RuRhSb2 (space group P2_1/c), element: Sb by PBEsol, harmonic → lowest optical phonon at Γ (negative if imaginary) by PBEsol 76 cm⁻¹, highest phonon at Γ without the LO shift by PBEsol 248 cm⁻¹, lowest phonon among the waves that double the cell (negative if imaginary) by PBEsol 57 cm⁻¹, most imaginary phonon (negative, or 0 if there is none) by PBEsol 0 cm⁻¹, top of the phonon spectrum by PBEsol 257 cm⁻¹, mean phonon frequency by PBEsol 161 cm⁻¹
In7N5 (space group P3m1) by r2SCAN+rVV10 → volume 17 Å³/atom
AuPO4 (space group C2/c) by r2SCAN+rVV10 with independent particles and HSE06's gap, at 589 nm → birefringence at 589 nm, if that lies below the direct gap 0.317, refractive index at 589 nm, if that lies below the direct gap 2.03
NaSi3BO8 (space group P-1) by r2SCAN+rVV10 → static permittivity 6
Ca2BN2(N3) (space group R-3m) by r²SCAN → volume 15 Å³/atom
BiTe (space group P-3m1) by r²SCAN → plasmonic quality −ε1/ε2 at 1550 nm 0.00, reflectance at 1550 nm 59 %, contrast of the reflectance between polarisations at 1550 nm 3 points
CaZrO2 (space group R-3m) by r²SCAN → root-mean-square Fermi velocity 6.77 10⁵ m/s
AuAlTe2 (space group I-42d) by DD-r2SCANH with spin-orbit coupling → computed band gap 1.0 eV
NaPtGe3 (space group I4mm) by r²SCAN → volume 20 Å³/atom
LiBaScF6 (space group F-43m) by r²SCAN → net moment 0.0 μB/atom
AgTe2 (space group C2) by r²SCAN → energy of formation 0.0 eV/atom
KTlCl2 (space group P4/mmm) by r2SCAN+rVV10 → density 4.16 g/cm³, energy above competing phases 19 meV/atom, cohesive energy 3.21 eV/atom
Ho2CrO6 (space group C2/c), compare: mixture by PBEsol against the same mixture → energy in PBEsol above the mixture of its competing phases -1 meV per atom
LuB12 (space group Fm-3m) by r²SCAN → root-mean-square Fermi velocity 10.91 10⁵ m/s
PbSb2S4 (space group R-3m) by r2SCAN+rVV10 → exfoliation energy 17.6 meV/Å²
CaGa2O2Se2 (space group P-3m1) by HSE → computed band gap 3.4 eV
EuTiN2 (space group R-3m) by r²SCAN → net moment 0.0 μB/atom
Na2PbCl6 (space group P312) by r2SCAN+rVV10 → volume 26 Å³/atom
RbMg2Ta3O10 (space group P4/mmm) by r²SCAN → mean electron mass 0.58 m_e
RbSc(SO4)2 (space group P-3) by r²SCAN → net moment 0.0 μB/atom
LuCuSn (space group P6_3mc) by anisotropic Eliashberg theory in PBEsol → superconducting temperature by anisotropic Eliashberg theory 0.0 K
PbBi2S4 (space group Imma) by r2SCAN+rVV10 → net moment 0.0 μB/atom
Cs2Mo3O9(SeO3) (space group P6_3) by r²SCAN → static permittivity 14
Rb5LaO4 (space group Pmmn) by r²SCAN → electronic permittivity by r2SCAN 2.92